Computed values

MoV2Ti [P4/mmm]
functional: r²SCAN
resistivity times mean free path along worst axis: 12.4 ×10⁻¹⁶ Ω m²